First-principles data

compound; space group; functional; remark; enthalpy of formation [eV atom⁻¹]; experiment
AuScO3; C2/c; SevenNet-l3i5 (machine-learned potential); -; -1.7; -
RuPdZn2; Pmm2, orthorhombic; PET-MAD-S 1.6 (machine-learned potential); -; -0.1; -
Pt4GeSi3; Pm, monoclinic; r²SCAN+rVV10; doubtful: it includes the strain energy of another functional's geometry; -0.6; -
TaTiV2O8; Cm, monoclinic; PBEsol; -; -2.7; -
Nb2WCN2; Pm, monoclinic; PBEsol; -; -0.8; -
Na2GeS3; Cmc21, orthorhombic; MACE-MPA-0+D3(BJ) (machine-learned potential); -; -0.9; -
YScTaNbO8; P2, monoclinic; r2SCAN; -; -3.5; -
Sn3N2P2; P21/m, monoclinic; LDA; -; 0.2; -
W2TeO9; Cmmm, orthorhombic; PBE; -; -1.7; -
FeCu3; P4/mmm, tetragonal; PBE; -; 0.1; -
fluorite TiO2; Fm-3m, cubic; r2SCAN; -; -3.1; TiO2 (rutile, P42/mnm): formation enthalpy = -944 kJ/mol (298 K)
In2NP; P3m1; LDA; -; 0.0; -
Ag2CuSn; Pm; PET-MAD-S 1.6 (machine-learned potential); -; 0.1; -
CdAl2Te4; Fd-3m, cubic; MACE-MPA-0+D3(BJ) (machine-learned potential); -; -0.4; -
Mg6P3As; R-3m, rhombohedral; PBE+D3(BJ); doubtful: it includes the strain energy of another functional's geometry; -0.3; -
Y2Sc2AlN5; R3m; PET-OMat-S (machine-learned potential); -; -1.6; -
PbHgSSe; R3m; PBEsol; -; -0.2; -
AlNO4; P3221, trigonal; SevenNet-l3i5 (machine-learned potential); -; -1.0; -
Ga5P4As; R3m; SevenNet-l3i5 (machine-learned potential); -; -0.4; -
ScB6N7; Fmm2, orthorhombic; PET-OMat-S+D3(BJ) (machine-learned potential); -; -1.1; -
NbCrGe; P3m1; SevenNet-l3i5 (machine-learned potential); doubtful: it relaxed to a cell whose proportions differ from the given one's by over 8%; 0.1; -
PbSrTi2O6; Fm-3m, cubic; PBE; -; -2.7; -
ZrNbO4; P-4m2; SevenNet-0 (machine-learned potential); -; -2.8; -
Ta2NbCN2; P3m1, trigonal; PBEsol; -; -1.0; -
Al3PAs2; Imm2, orthorhombic; r2SCAN; -; -0.7; -
Au3TaS2Te2; Cmm2; PBEsol; doubtful: it includes the strain energy of another functional's geometry; -0.3; -
Nb2ZrO6; Immm; PBE; -; -2.7; -
Na2NiV2F14; C2/m, monoclinic; PBE+U; -; -2.7; -
C-type La2O3; -; PBE; doubtful: it includes the strain energy of another functional's geometry; -3.4; La2O3 (P-3m1): formation enthalpy = -1794.1 kJ/mol (298 K)
In2SeS; P-6m2; PET-OMAD-S+D3(BJ) (machine-learned potential); -; -0.5; -
BaInAlO4; R3m; PBE; doubtful: it includes the strain energy of another functional's geometry; -2.1; -
ZrGe2WO8; Cmm2, orthorhombic; PBEsol; -; -2.2; -